First-principles data

La2MgPd3Sn4 (space group P-4m2)
functional: r2SCAN
La-5d N(EF) per eV per La atom: 0.55
La-4f N(EF) per eV per La atom: 0.098
Pd-4d N(EF) per eV per Pd atom: 0.21
Sn-5s N(EF) per eV per Sn atom: 0.050
Sn-5p N(EF) per eV per Sn atom: 0.38